Task: estimate the PET-MAD (a learned potential) result for O hopping along Si⁰-Si²⁺-O at a Si(001)/SiO2 interface, model B (entry 30: Si-Si 2.37 Å, Si-O-Si 143°) at +6.0% strain.
Answer: energy change ΔE of the diffusion jump 5.31 eV and migration barrier 5.32 eV

Q: What does PET-MAD (a learned potential) give for Si hopping along Si⁰-Si²⁺-O at a Si(001)/SiO2 interface, model A (entry 24: Si-Si 2.32 Å, Si-O-Si 139°)?
A: The energy change ΔE of the diffusion jump is -1.51 eV and the migration barrier is 0.134 eV.

Task: estimate the PET-MAD (a learned potential) result for C hopping along Si⁰-Si³⁺-O at a Si(110)/SiO2 interface, model A (entry 62: Si-Si 2.34 Å, Si-O-Si 150°) at -6.0% strain.
Answer: energy change ΔE of the diffusion jump 3.32 eV and migration barrier 3.52 eV

Q: What does PET-MAD (a learned potential) give for C hopping along Si¹⁺-Si³⁺-NH(for O) at a Si(001)/SiO2 interface, model A (entry 48: Si-Si 2.38 Å, Si-O-Si 147°)?
A: The energy change ΔE of the diffusion jump is 2.92 eV and the migration barrier is 3.45 eV.

Q: What does PET-MAD (a learned potential) give for the O–Si⁴⁺–O jump of B (q = +1) around site 24 (∠Si–O–Si = 136° and 125°) in model C of a thick rough Si(001)/SiO2 interface at a strain of +3.0%?
A: The energy change ΔE of the diffusion jump is -0.785 eV and the migration barrier is 1.44 eV.

Task: estimate the PET-MAD (a learned potential) result for the interfacial As hop via Si³⁺-O-Si⁴⁺ ((001) Si/SiO2, model A, crossing site 5, θ(Si-O-Si) = 134°).
Answer: energy change ΔE of the diffusion jump 0.347 eV and migration barrier 0.839 eV

Task: estimate the PET-MAD (a learned potential) result for the S jump along Si(0)-Si(+1)-O (entry 29, Si-Si distance 2.37 Å, Si-O-Si angle 141°) in model A of the Si(001)-SiO2 interface.
Answer: energy change ΔE of the diffusion jump 0.588 eV and migration barrier 1.91 eV

Task: estimate the HSE06 result for the Li jump along Si(0)-Si(2+)-O in SiO2/Si(001) interface model A (entry 20, Si-Si bond length 2.36 Å, Si-O-Si bond angle 139°) with an applied strain of +8.0% and a net charge of +1.
Answer: energy change ΔE of the diffusion jump -0.738 eV and migration barrier 0.0727 eV